Simulation summary

| formula | space group | method | smallest principal effective mass of holes [mₑ] | maximum eigenvalue of the hole effective-mass tensor [mₑ] | magnitude of the exchange splitting of the valence band edge [eV] | energy separation between the highest and second-highest valence bands at the VBM k-point [eV] |
|---|---|---|---|---|---|---|
| MgZnO$_2$ | P4/mmm, No. 123 | r2SCAN | 0.49 | 1.66 | 0.00 | 0.14 |